Calculations on tetragonal BaLa5Te8 [I-4] with r2SCAN+rVV10 yield a magnetic moment of 0.00 μB per atom.